Calculated properties

At the r²SCAN level, a N substitutional on Sb (N_Sb) in zinc blende AlSb (charge state -1, 1 unpaired electron) shows a N–Al interatomic distance (4 closest Al neighbours) of 2.02 Å and a k_stretch(N–Al) for the 4 nearest Al atoms of 3.9 eV/Å².